First-principles data

According to harmonic transition-state theory on RPBE//rev-vdW-DF2, the reaction CuCl* → Cu* + Cl* on Al-terminated θ-CuAl2(001) precovered with 3.4 CH3CH(CH2)CH3 per nm² (1.46 nm² cell) (remark: the surface itself rearranges; the layer rearranges into a higher form than its reference, and a lower one may exist; no saddle, as the path falls straight to the products) has a lg(k_fwd/s⁻¹) at 200 °C of 11.6, a lg(k_fwd/s⁻¹) at 300 °C of 11.7, a lg(k_fwd/s⁻¹) at 400 °C of 11.7, a log10 k_b (s⁻¹ per site, unit coverages) at 300 °C of 4.8 and a base-10 logarithm of the reaction probability per incident gas molecule at 300 °C, if not blocked by the layer of 0.0.